{"formula": "SbVC₂", "case": "nanosheet, ε_biax = -1.2% in plane", "xc": "r²SCAN", "strain energy per atom [meV/atom]": 5.437, "mean in-plane stress (σxx + σyy)/2 (negative in compression) [N/m]": -3.086}
{"formula": "YScTa2O8", "sg": "P2", "case": "+1.6% biaxial strain in the (001) plane, other dimensions held", "xc": "SevenNet-l3i5 (machine-learned potential)", "strain energy per atom [meV/atom]": 6.798, "mean in-plane stress σ∥ (positive = tensile) [GPa]": 5.238}
{"formula": "ordered Hf₀.₅Zr₀.₅TeSe", "case": "nanosheet, ε_biax = -0.8% in plane", "xc": "WC", "strain energy per atom [meV/atom]": 1.357, "mean in-plane stress (σxx + σyy)/2 (negative in compression) [N/m]": -0.659}
{"formula": "MnB2", "sg": "P6/mmm", "case": "+0.75% biaxial strain in the (0001) plane", "xc": "PET-OMat-S (machine-learned potential)", "strain energy per atom [meV/atom]": 1.943, "mean in-plane stress σ∥ (positive = tensile) [GPa]": 5.490}
{"formula": "CoGa3", "sg": "P42/mnm", "case": "-0.5% uniaxial strain along [001]", "xc": "PBE", "strain energy per atom [meV/atom]": 0.092, "axial stress under uniaxial loading (tensile positive) [GPa]": -0.524}
{"formula": "WSeTe", "case": "nanosheet, εxx = +6%, other strain components zero, x ∥ shortest lattice vector", "xc": "PET-OMat-S (machine-learned potential)", "strain energy per atom [meV/atom]": 27.85, "uniaxial membrane stress (negative in compression) [N/m]": 3.816}
{"formula": "WTe₂", "case": "nanosheet, +0.8% in-plane uniaxial strain perpendicular to the shortest lattice vector", "xc": "Stillinger-Weber (force field)", "strain energy per atom [meV/atom]": 0.611, "uniaxial membrane stress (negative in compression) [N/m]": 0.662}
{"formula": "ordered Cd₀.₅Hg₀.₅S", "sg": "Pmm2", "case": "biaxial ε∥ = -2%, (100) plane", "xc": "PBE", "strain energy per atom [meV/atom]": 5.704, "mean in-plane stress σ∥ (positive = tensile) [GPa]": -1.618}
{"formula": "Mo3InTe3", "sg": "P63/m", "case": "+2% uniaxial strain along [11-20]", "xc": "r²SCAN", "strain energy per atom [meV/atom]": 0.944, "axial stress under uniaxial loading (tensile positive) [GPa]": 0.541}
{"formula": "ordered W₀.₇₅Mo₀.₂₅", "sg": "P2/m", "case": "under uniaxial strain of +1.5% in the [100] direction, other dimensions fixed", "xc": "EAM (force field)", "strain energy per atom [meV/atom]": 5.246, "axial stress under uniaxial loading (tensile positive) [GPa]": 6.909}
{"formula": "IrPt₃", "sg": "P4/mmm", "case": "+3.6% shear deformation between [100] and [001]", "xc": "PET-OMat-S (machine-learned potential)", "strain energy per atom [meV/atom]": 6.242, "shear component of the stress tensor [GPa]": 3.610}
{"formula": "ordered Ge₁.₅Si₁.₅N₄", "sg": "Pm", "case": "biaxial ε∥ = -1.2%, (100) plane", "xc": "MACE-MPA-0 (machine-learned potential)", "strain energy per atom [meV/atom]": 4.042, "mean in-plane stress σ∥ (positive = tensile) [GPa]": -4.693}